{"compound": "an O vacancy with added H near the interface of amorphous Hf0.5Zr0.5O2 on amorphous SiO2", "system": "0.3 Å into the amorphous Hf0.5Zr0.5O2 from interface 1", "method": "HSE06", "remark": "one site in one model; includes a wider rearrangement of the stack; its depth differs with its charge; not checked against measurements", "binding energy of H relative to interstitial H at 4.0 Å into the amorphous SiO2, positive for bound, EF at the a-Hf0.5Zr0.5O2 CBM [eV]": 1.73}